Computed values

| crystal | symmetry | system | method | remark | result |
|---|---|---|---|---|---|
| trigonal MgZn5Se6 | No. 156 | on the lattice of MgZn5S6 | r2SCAN meta-GGA | - | softest optical mode frequency at q = 0 (negative if unstable) 17.44 cm-1; average electronic part of the relative permittivity 5.960; directionally averaged long-wavelength refractive index 2.441; birefringence n∥ − n⊥ relative to the optic axis -0.016 |
| MgMoTeO6 | P312 | - | r2SCAN meta-GGA | - | softest optical mode frequency at q = 0 (negative if unstable) -205.6 cm-1 |
| triclinic MgZn2In2Se6 | No. 1 | +2% biaxial strain in the (100) plane | MACE-MPA-0 (machine-learned potential) | - | softest optical mode frequency at q = 0 (negative if unstable) 42.13 cm-1 |
| LaAuGa6 | P4/mmm | -2% biaxial strain in the (100) plane | GGA-PBEsol | - | softest optical mode frequency at q = 0 (negative if unstable) 41.46 cm-1 |
| rhombohedral Sr2AgP | No. 166 | - | GGA-PBEsol | - | softest optical mode frequency at q = 0 (negative if unstable) 66.38 cm-1; lattice thermal conductivity (κxx + κyy + κzz)/3 at 300 K 0.812 W/m·K; κph(300 K) perpendicular to the c axis 0.872 W/m·K; lattice thermal conductivity in the c direction at 300 K 0.693 W/m·K; κl,avg (300 K, no isotope scattering) 0.813 W/m·K |
| hexagonal Ca3BSbO3 | No. 194 | - | r2SCAN+D4 | - | softest optical mode frequency at q = 0 (negative if unstable) 75.41 cm-1; average electronic part of the relative permittivity 4.986; directionally averaged long-wavelength refractive index 2.233; birefringence n∥ − n⊥ relative to the optic axis -0.110 |
| monoclinic Sb3AlN3As | No. 6 | - | HSE06 hybrid DFT | - | softest optical mode frequency at q = 0 (negative if unstable) -163.6 cm-1 |
| tetragonal Al4PAs2Sb | No. 115 | on the lattice of Ga4PAs2Sb | r2SCAN meta-GGA | doubtful | softest optical mode frequency at q = 0 (negative if unstable) 71.37 cm-1 |